{"compound": "RuNbO4", "space_group": "P-42_1m", "method": "HSE06", "density of electronic states g(E) within roughly 0.4 eV on either side of the Fermi level [states/eV per atom]": 0.256}
{"compound": "ScPtNiSn", "space_group": "F-43m", "method": "PBEsol", "enthalpy of formation [eV/atom]": -0.75}
{"compound": "Sc6CoAg2", "space_group": "Amm2", "system": "Y substituting for Sc (site 2 of 4), 1 in 18", "method": "BEEF-vdW", "remark": "doubtful: the cells may differ in a second way, such as a distortion that only some of them made, so their differences needn't come from the stated change", "density of electronic states g(E) within roughly 0.4 eV on either side of the Fermi level [states/eV per atom]": 1.442}
{"compound": "VFe4Pt5", "space_group": "P4/mmm", "system": "(110)-oriented surface, 7.6 Å thick film", "method": "r²SCAN", "remark": "doubtful", "net magnetic moment μ [μB/atom]": 1.63}